Simulation summary

PBE gives A15 Zr₃Sn a frequency of the lowest Γ-point optical mode (negative values denote imaginary frequencies) of 88.75 cm-1.
MACE-MPA-0 (machine-learned potential) predicts that La₂MoAl₈ (P4/mmm) has a Hill-averaged shear modulus GH of 49.61 GPa, a polycrystalline Young's modulus (Hill) of 119.1 GPa, an elastic tensor component C11 of 129.1 GPa, an elastic tensor component C12 of 22.91 GPa, an elastic tensor component C13 of 44.03 GPa and an elastic tensor component C33 of 117.7 GPa.